Simulation summary

Formula, System, Method, Si(central)–O(leaving) bond length [Å], Unsigned wavenumber of the imaginary mode [cm⁻¹]
second transition state in the aqueous cleavage of the Si-O bond of Si(OH)2F-OSiH3 (a cluster model of SiO2) by HF with HCl, "3 further explicit waters, etchant at 1 mol/L, its parts already together, associative path; at this point: H transfer", B3LYP-D4/C-PCM, 1.812, 496